Computed values

Within r2SCAN+rVV10, a gain peak (mostly the O-H stretch of OH bonded to Hf) in the infrared difference spectrum (after less before, reacting groups only, field normal to the surface, 20 cm-1 line width) of the step Hf-O-H* + SiH3(NiPr2) → Hf-O-SiH3* + HNiPr2 (earlier: HfCl4 binds at O-H and loses Cl as HCl, then H2O replaces the grafted group's Cl with OH, releasing HCl (three times)) on α-cristobalite SiO2(101) with a single-silanol density of 4.9 nm⁻² (1.6 nm² cell) (remark: not checked against measurements; the product may have lower forms) is found to have an IR intensity gained per cell (single-line equivalent at equal height) of 5.4 km/mol.